Calculations on CaBiCuS3 in P2_1/m with r2SCAN yield a rms displacement along one axis at 298 K (Ca) of 0.115 Å, a rms displacement along one axis at 298 K (Bi) of 0.107 Å, a rms displacement along one axis at 298 K (Cu) of 0.139 Å and a rms displacement along one axis at 298 K (S) of 0.104 Å.

Calculations on Cs2AlP3O10 in P21/c with r2SCAN yield a rms displacement along one axis at 298 K (Cs) of 0.144 Å, a rms displacement along one axis at 298 K (Al) of 0.090 Å, a rms displacement along one axis at 298 K (P) of 0.095 Å and a rms displacement along one axis at 298 K (O) of 0.123 Å.

Calculations on Cu3AsSe3S in Cm with r2SCAN yield a rms displacement along one axis at 298 K (Cu) of 0.127 Å, a rms displacement along one axis at 298 K (As) of 0.093 Å, a rms displacement along one axis at 298 K (Se) of 0.103 Å and a rms displacement along one axis at 298 K (S) of 0.104 Å.

With r2SCAN, we obtain for Ba5(BO3)3F in Pnma a rms displacement along one axis at 298 K (Ba) of 0.099 Å, a rms displacement along one axis at 298 K (B) of 0.093 Å, a rms displacement along one axis at 298 K (O) of 0.117 Å and a rms displacement along one axis at 298 K (F) of 0.144 Å.

With r2SCAN, we obtain for GaSnAsO6 in P-31c a rms displacement along one axis at 298 K (Ga) of 0.059 Å, a rms displacement along one axis at 298 K (Sn) of 0.051 Å, a rms displacement along one axis at 298 K (As) of 0.050 Å and a rms displacement along one axis at 298 K (O) of 0.065 Å.

With r2SCAN, we obtain for CdZnS2 in Pmc2_1 a rms displacement along one axis at 298 K (Cd) of 0.120 Å, a rms displacement along one axis at 298 K (Zn) of 0.112 Å and a rms displacement along one axis at 298 K (S) of 0.102 Å.

With r2SCAN+U, we obtain for SrNi2V2O8 in I4_1cd a rms displacement along one axis at 298 K (Sr) of 0.104 Å, a rms displacement along one axis at 298 K (Ni) of 0.071 Å, a rms displacement along one axis at 298 K (V) of 0.068 Å and a rms displacement along one axis at 298 K (O) of 0.089 Å.

With r2SCAN, we obtain for perovskite SmRhO3 a rms displacement along one axis at 298 K (Sm) of 0.066 Å, a rms displacement along one axis at 298 K (Rh) of 0.054 Å and a rms displacement along one axis at 298 K (O) of 0.077 Å.